Zn₂As₃Br (C2/c)
functional: PET-MAD-S 1.6+D3(BJ) (machine-learned potential)
frequency of the lowest Γ-point optical mode (negative values denote imaginary frequencies): 52.89 cm⁻¹
Tr(κL)/3 at 300 K: 3.782 W/(m K)
isotopically pure lattice thermal conductivity κ_pure at 300 K, averaged over x, y and z: 3.808 W/(m K)

ordered Ta₀.₇₅Nb₀.₂₅Ga (Cm)
functional: GGA-PBEsol
bulk modulus B0: 182 GPa

ScAsS₄ (P-1)
functional: r²SCAN+D3(BJ)-ATM
heat of formation: -0.98 eV per atom

InSbTe₂ (P4/mmm)
functional: r²SCAN
unit cell dimension a: 4.445 Å
cell length c: 6.267 Å
theoretical density: 6.596 g/cm^3
mean nearest-neighbor separation: 3.134 Å

CaMgAu₂Zn (F222)
functional: r²SCAN
electronic density of states near the Fermi level (within about 0.4 eV): 0.401 states/eV per atom

ordered InP₀.₇₅As₀.₂₅ (P3m1)
functional: GGA-PBEsol
calculated Eg: 0.28 eV

Bi₂VSbO₈ (I-4), P = 20 GPa
functional: r²SCAN+D3(BJ)-ATM
orientationally averaged electronic relative permittivity εr,∞: 6.340
long-wavelength index of refraction (isotropic average): 2.518
birefringence Δn (ne − no): -0.103

RuAu₃ (Pm-3m), same cell size and shape as RuPt₃
functional: PBEsol+SOC
electronic density of states near the Fermi level (within about 0.2 eV): 1.084 states/eV per atom
mean Fermi speed: 2.756 10⁵ m/s